DFT results

Compound & Symmetry & Method & Volume [Å³ per atom] \\
\hline
ordered Zr$_{0.5}$Ti$_{0.5}$S$_2$ & P-4m2 & DFT-LDA & 18.4 \\
SiVN$_2$F$_2$ & Pm & DFT (PBEsol) & 13.1 \\